Simulation summary

- C2H4 adsorbate on a bare m-HfO2(001) slab, molecular adsorption, coverage 0.95 nm⁻²: r2SCAN+rVV10 (remark: the surface is metastable, as it has a lower form; a bond of the surface opens) d_min(C_ads-Hf_surf) 2.28 Å, d_min(C_ads-O_surf) 1.46 Å, maximum change in C–C bond length upon adsorption 0.197 Å, largest Δr(C–H) upon adsorption 0.021 Å